Formula & Space group & Case & Functional & Remark & Result \\
\hline
substitutional C at the Si site 4.2 Å below the Ru/Si-terminated CsCl-type RuSi(110) surface & - & C does not stay on-site when relaxed & r2SCAN+rVV10 on rescaled rev-vdW-DF2 geometries & the same calculation in rev-vdW-DF2 missed its lab check on pure metals & substitution energy (C taken from gaseous CH4 minus 2 H2, Si returned to solid Si) 4.35 eV \\
gaseous SiH2(iBu)⁺ & - & singlet, cation of: dihydrido(isobutyl)silicon & ωB97X-D3(BJ) & - & Hirshfeld charge on the Si atom 0.58 e; Hirshfeld charge on each lone H on the central Si 0.00 e; Hirshfeld charge on the isobutyl ligand 0.42 e \\
isolated neutral Ne–Nb atom pair & - & lowest-lying electronic state obtained & scalar-relativistic r2SCAN & - & energy of the next electron configuration found above the lowest (1.3 Å apart) 0.35 eV; energy of the next electron configuration found above the lowest (1.4 Å apart) 0.07 eV; energy of the next electron configuration found above the lowest (1.5 Å apart) 0.45 eV; energy of the next electron configuration found above the lowest (1.6 Å apart) 0.74 eV; energy of the next electron configuration found above the lowest (1.8 Å apart) 0.87 eV; energy of the next electron configuration found above the lowest (2 Å apart) 0.88 eV \\
first transition state in the aqueous cleavage of the Si-N bond of Si(NH2)2F-NHSiH3 (a cluster model of silicon nitride) by water & - & 3 further explicit waters, in pure water, associative path; at this point: Si-O forms & ωB97M-V/SMD//B3LYP-D4 & - & Si-N Wiberg bond order (bond to the leaving group) 0.77; intrinsic atomic orbital charge on the central Si 1.83 e; intrinsic atomic orbital charge on the leaving N -1.19 e; Si-O Wiberg bond order (forming bond) 0.17 \\
gaseous BI & - & name: boron monoiodide & CCSD(T)//ωB97X-D3(BJ) & not checked against measurements & vertical electron affinity 0.32 eV; adiabatic electron affinity 0.55 eV; anion vertical detachment energy 0.76 eV \\
RhSi & P213 & free-standing 0.54 nm thick (111) film, 8 atomic layers, unlike faces with the top one Rh-terminated and cut 0.81 Å above the next Si layer, 300 K, current along [1-21] & PBEsol + non-self-consistent spin-orbit coupling on rescaled r2SCAN geometries & not checked against measurements & ballistic conductance per width 2.53 G₀/nm; ballistic conductance per cross-sectional area 0.363 ×10¹⁵ S/m²; ratio to the bulk's ballistic conductance per area 3.65; ratio to the bulk's conductivity (at the same constant relaxation time) 2.39 \\
Si22C22O33H66 supercell representing low-k OSG (SiCOH) with one terminal methyl per Si & - & reaction Si-O + NH3 → Si-NH2 + H-O of one molecule with one Si-O bond, single site chosen for a low-energy transition state: bond length 1.63 Å, Si under attack with 3 O and 1 C neighbors, departing O with 2 Si neighbors and a bond angle of 140° & r2SCAN on r2SCAN+rVV10 geometries & barely checked against measurements; the glass is a bond-switching model; other bonds change too; probably about 0.2 eV too low, to judge by coupled cluster on molecules & activation barrier (from the molecule's lowest state beside the bond) 0.92 eV \\
CH3CCCCH2 adsorbed on Co/Si-terminated CoSi2(110) & - & - & rev-vdW-DF2 & this method missed its lab check & formation energy (against CH4(g) and H2(g)) 5.21 eV \\
amorphous InGaZnO4 of low density (4.75 g/cm³) & - & O atom (bonded to 1 In, 1 Ga and 1 Zn; to 3 In and 1 Zn without the defect; 3.37 Å from the defect) at interstitial H (charge -1; as a hydroxyl; nearest metals Zn at 2.3 Å, In at 2.6 Å, In at 2.7 Å, In at 2.8 Å and Ga at 2.9 Å) & HSE06 on r2SCAN geometries & such values missed their lab check; a learned potential made the glass; metals trap two of the electrons, and in HSE06 such forms are almost never as stable as charge +1; includes a lasting rearrangement of the glass & quadrupole coupling C_Q of ¹⁷O -5.36 MHz \\
defective SrTiO3 in the perovskite structure with 1 Sr vacancy and 2 Ti-site Ta per 8 f.u. & - & zero-stress geometry in P2, lowest-energy atomic arrangement found, axes chosen so that a_pc ≤ b_pc ≤ c_pc & LDA & not checked against measurements; omits the quantum motion that keeps real SrTiO3 non-polar; includes local shifts around the defects & mean polar displacement of Ti along a 0.000 Å; mean polar displacement of Ti along b 0.000 Å; mean polar displacement of Ti along c 0.088 Å \\
reaction Nb(N(CH3)2)5(g) + Si2Cl6(g) + 1/2 H2(g) → NbSi2(s) + 5 HCN(g) + 5 CH4(g) + 6 HCl(g) & - & - & rev-vdW-DF2 & this method missed its lab check, putting depositions too far uphill & electronic reaction energy 9.80 eV; reaction free energy with each gas at 1 bar (200 °C) -0.95 eV; reaction free energy with each gas at 1 bar (300 °C) -2.91 eV; reaction free energy with each gas at 1 bar (400 °C) -4.87 eV \\
gas-phase reaction ZnMe(NEt2) → ZnHMe + EtN=CHMe & - & - & transition-state theory on CCSD(T)//PBE0-D3(BJ) & not checked against measurements & log10 of the high-pressure rate constant in s⁻¹ (200 °C) -5.3; log10 of the high-pressure rate constant in s⁻¹ (300 °C) -2.0; log10 of the high-pressure rate constant in s⁻¹ (400 °C) 0.4 \\
amorphous 2:1:1 indium-gallium-zinc oxide & - & O atom (bonded to 2 In and 2 Zn; to 2 In and 1 Zn without the defect; 2.66 Å from the defect) at an O vacancy holding one H (charge -1; as H on metal; the missing O was bonded to 3 In and 1 Zn; nearest metals Ga at 1.6 Å, In at 1.7 Å, In at 2.4 Å, Zn at 3.0 Å and In at 3.6 Å) & LAK on r2SCAN geometries & such values missed their lab check; a learned potential made the glass; metals trap two of the electrons, and in HSE06 such forms are almost never as stable as charge +1 & quadrupole coupling C_Q of ¹⁷O -2.86 MHz \\
Cl at the coincidence interface of Rh(111) with two sheets of graphene & - & one solute per 0.81 nm² of interface, 13:16 surface-cell match, rotation angle 13.9°, graphene under -1.6% and -1.6% in-plane strain & r2SCAN+rVV10 & not checked against measurements; an idealized interface, with no sites tried inside the graphene; the host has moments that may be an artifact & free-surface segregation energy from a substitutional site in bulk Rh (negative if bound) (solute on the graphene fracture surface) -2.27 eV \\
a-InGaO (In:Ga = 1:5) & - & Ga atom (bonded to 6 O at 1.89 to 2.16 Å), sample 1, generated by quenching, no defect introduced & r²SCAN & such values missed their lab check; a learned potential made the glass & quadrupole coupling C_Q of ⁷¹Ga -5.1 MHz; field-gradient asymmetry η 0.57 \\
O vacancy next to 2 substitutional N on 2 neighboring O sites, near the interface of amorphous Al2O3 on amorphous InGaZnO4 & - & 1.2 Å into the a-Al2O3 from interface 1 & TASK & one site in one model; the glass itself may hold the carrier; the defect moves or rebonds away from this site; includes a wider rearrangement of the stack; the same calculation in HSE06 missed its lab check & transition level above valence band of amorphous InGaZnO4 (+3/0) 0.56 eV \\
regular-density glassy SiO2 (structure created by bond switching) & - & one Ar atom, lowest-energy site in one cell, centered 3.25 Å from the nearest atom of the pristine glass, shortest contact Ar–O 3.27 Å & r2SCAN on r2SCAN+rVV10 geometries & not checked against measurements; the glass is a bond-switching model & solution energy (from the free gas, negative if bound) -0.08 eV \\
added hydrogen atom in amorphous Ti35Si22N43 & - & ensemble average over cells, strongest binding site half occupied when equilibrated with ideal H2 gas & PBEsol on rescaled r2SCAN geometries & not checked against measurements; a learned potential made the glass & log10 of the gas pressure in bar (25 °C) -7.3; log10 of the gas pressure in bar (100 °C) -4.5; log10 of the gas pressure in bar (400 °C) 0.6 \\
wurtzite Al0.67Sc0.33N with 16.7% La on the cation sublattice & - & (0001) film, 0% biaxial strain, one Al24Sc16La8N48 SQS & r²SCAN & not checked against measurements & longitudinal sound speed along c at open circuit 7.39 km/s \\
Al & Fm-3m & free-standing [100] nanowire (d = 0.45 nm), 4 atoms per unit cell & RPBE on rescaled r2SCAN geometries & not checked against measurements; run without spin, though it may be magnetic & excess energy over the bulk crystal (0 K) 1.139 eV/atom; excess energy per nominal surface area (0 K) 1.25 J/m² \\
CH3C(CH3)NCCHN on Al/Co-terminated CoAl(110) & - & - & rev-vdW-DF2 & - & net Bader charge on the adsorbate -1.79 e; work function change on adsorption (one adsorbate per 0.91 nm²) -1.22 eV; highest harmonic wavenumber of the adsorbate 3043 cm-1 \\
silicon (100) surface in the 2×1 reconstruction with one chlorine atom at each end of every dimer & - & etch step (*Si)2(*SiCl)Si• + CHF3(g) → (*Si)2(*SiCl)SiF + CHF2(g) (the dangling bond taking F from CHF3), periodic slab with a lateral area of 1.18 nm² & r2SCAN+rVV10 & not checked against measurements & adsorption energy before reaction (negative if bound) -0.20 eV; reaction energy (from the separated reactants to the separated products) -0.32 eV; reaction energy (from the separated reactants to the adsorbed products, before desorption) -0.47 eV; desorption energy of the gaseous product 0.15 eV \\
amorphous 2:1:2 indium-gallium-zinc oxide & - & O atom (bonded to 1 In, 1 Ga and 2 Zn at 1.87 to 2.15 Å), sample 4, generated by quenching, no defect introduced & LAK on r2SCAN geometries & such values missed their lab check; a learned potential made the glass & quadrupole coupling C_Q of ¹⁷O -1.43 MHz \\
L12 Pt3Sn & - & r2SCAN-optimized geometry & LAK & the lattice has imaginary phonons at 295 K in one or more functionals & mean Fermi velocity 3.64 ×10⁵ m/s \\